First-principles data

Compound, Space group, Theory, V/N [Å3/atom]
sodium iridium germanide NaIrGe, Pnma, r2SCAN, 17
Gd₂NBr₂, P3̄m1, r2SCAN+rVV10, 23
Lu₂FeCo₂ intermetallic, Immm, r2SCAN, 17
PdIn₂ intermetallic, Fm3̄m, r2SCAN, 22
Ca₈In₁₅SbO₃₂, R3̄m, r2SCANh, 14
rhodium tin boride Rh₃SnB, P4/mbm, r2SCAN, 14
strontium calcium bismuth oxide Sr₂Ca₂Bi₂O, I4/mmm, HSE06, 29
YSc2N3, C2/m, r2SCAN, 12